With RPBE//r²SCAN+rVV10, we obtain for the ligand transfer F* + BBr3 → Br* + BFBr2, which hands Br to the added Al atom (originally bonded to 5 F) on α-AlF3(01-12) with one added AlF3 unit (1.92 nm² cell) (remark: not checked against measurements) an adsorption energy before reaction (negative if bound) of 0.25 eV, a reaction energy (from the separated reactants to the separated products) of -0.28 eV, a reaction energy (from the separated reactants to the adsorbed products, before desorption) of -0.02 eV and a desorption energy of the gaseous product of -0.26 eV.
With HSE06, we obtain for fluorine at a substitutional site (FC) in diamond (C) (charge +2, spin 1/2, about C3v symmetry, nucleus: C with 4 C at 1.53 to 1.55 Å, 2.53 Å from the atom with the most spin, mean of 3 alike, the lower in isotropic coupling's size of 2 such) an isotropic ¹³C hyperfine coupling a of 10.0 MHz, an axial ¹³C hyperfine coupling b (A∥ = a + 2b) of 0.82 MHz, a net spin on the atom (in its Voronoi cell) of 0.006 electrons, a net s spin on the atom (in its PAW sphere) of 0.001 electrons and a net p spin on the atom (in its PAW sphere) of 0.002 electrons.
Calculations on a T-phase (P42/nmc) ZrO2 (110) film with 6 layers of metal ions and vacuum on both sides (reference cell for hkl: 3.6 × 3.6 × 5.2 Å, adsorbate loading per face: 1 HF per 26 Å²) with r²SCAN on r²SCAN+rVV10 geometries (remark: not checked against measurements; it may have no barrier to the lower form; only metastable) yield a surface energy (mean of both faces, relative to the crystal and free HF at 0 K) of 0.5 J/m², an energy relative to the bulk monoclinic (P21/c) phase and free HF at 0 K of 212.8 meV per cation and an energy change from the bare film (per HF taken up, negative if favorable) of -2.296 eV.
With r2SCAN, we obtain for an O atom (bonded to 2 In and 2 Ga; 3.05 Å from the defect) at interstitial H (charge -1; as H on metal; nearest metals Ga at 1.6 Å, Zn at 2.9 Å, Ga at 3.2 Å, In at 3.2 Å and Ga at 3.3 Å) in amorphous InGaZnO4 (remark: such values missed their lab check; a learned potential made the glass; usually not the lowest form at this charge) a quadrupole coupling C_Q of ¹⁷O of -1.73 MHz and a field-gradient asymmetry η of 0.47.
With ωB97M-V//ωB97X-D3(BJ), we obtain for the gas-phase dissociation RhCl(CO)3⁺ → RhCl(CO)2⁺ + CO (remark: not checked against measurements) a dissociation energy at 0 K of 1.52 eV.
With PBEsol, we obtain for P on Ru's site at the prismatic ⟨a⟩ edge dislocation in Ru (space group P63/mmc) (Burgers vector 1/3⟨11-20⟩, line along [0001], glide plane (1-100), one defect per 8.5 Å of line) a distance from P to its nearest atom (in the bulk) of 2.61 Å and a Löwdin charge of P (in the bulk) of -0.14 e.
Calculations on an adatom of H on free-standing monolayer GeSe (puckered) with HSE06 (remark: one charge is never the lowest in HSE06 (negative U); such values missed their lab check) yield a transition level above valence band (+1/0) of 1.19 eV, a transition level below conduction band (+1/0) of 0.71 eV, a transition level relative to the vacuum level (+1/0) of -3.92 eV, a transition level above valence band (0/-1) of 0.79 eV, a transition level below conduction band (0/-1) of 1.12 eV and a transition level relative to the vacuum level (0/-1) of -4.33 eV.
With r²SCAN+rVV10, we obtain for a 2-atom Cu cluster on bare TiN(100) (lowest flat-lying form) a shortest Cu-Cu distance within the cluster of 2.27 Å, a shortest distance to a surface N atom of 1.92 Å, a net Bader charge on the cluster of -0.12 e, a net Hirshfeld spin moment on the cluster of 0.0 μB and an adhesion energy against the free cluster frozen in this shape (positive if bound) of 2.81 eV.
Calculations on H loss from adsorbed CH2CH to give C2H2* and H* on β-Mo2N(001) with Mo/N termination with harmonic transition-state theory on optB88-vdW//rev-vdW-DF2 (remark: the same calculation in rev-vdW-DF2 missed its lab check on barriers) yield a log10 of the forward rate constant in s⁻¹ (200 °C) of 9.8, a log10 of the forward rate constant in s⁻¹ (300 °C) of 10.4, a log10 of the forward rate constant in s⁻¹ (400 °C) of 10.8 and a log10 of the backward rate constant in s⁻¹ (300 °C, per site at unit coverages) of 9.1.
With ωB97M-V/SMD//B3LYP-D4, we obtain for the aqueous cleavage of the Si-H bond of Si(GeH3)F2-H (a cluster model of SiGe) by OH⁻ (3 further explicit waters, etchant at 1 mol/L, associative path) (remark: this method missed its lab check; no saddle was found, so a constrained structure stands in for it) an electronic energy of the first transition state relative to the separated reactants (Si-O forms and H transfer) of -24.5 kJ/mol.
Calculations on the reaction MoOCl4 → MoOCl3* + Cl* at a full inhibitor layer of acetylacetone (enol) (bound by Hacac → C5H7O2* + ½ H2; 2.7 per nm²), less one molecule per cell, on clean tungsten (110) surface (cell footprint 1.48 nm²) with optB88-vdW//r²SCAN+rVV10 (remark: not checked against measurements; other bonds change too) yield a reaction energy (from the separated reactants to the adsorbed products) of -5.49 eV.
Calculations on a freestanding (100) thin film (t = 1.1 nm) of Mo (space group Im-3m) (slab of 7 atomic layers, ordered F adlayer (10.1 atoms/nm²) on the top surface) with r2SCAN (remark: not checked against measurements; for the clean film: magnetic here, unlike the bulk, perhaps spuriously) yield an adsorption energy per F atom (against ½ F2, negative if bound, without zero-point energy) of -4.57 eV.